compound, symmetry, case, method, result
SnPb2TeO4Br2, No. 38, "ε_biax = +2.4% in the (100) plane, all other strains zero", r²SCAN, electron effective mass 0.35 electron masses
PbIn2SnO6, R-3, at 6 GPa, HSE, change in volume -5.476 %